First-principles data

LuAuO2 [P6_3/mmc, no. 194] by PBE0+SOC => cell volume per atom 15.8 Å³/atom
GaB4AsP3Sb [P1, no. 1] by GGA-PBEsol => cell volume per atom 14.5 Å³/atom
GaB3As4 [R3m], at 10 GPa by GGA-PBEsol => cell volume per atom 14.4 Å³/atom
Ta8CoSi3 [P422] by r2SCAN meta-GGA => cell volume per atom 15.9 Å³/atom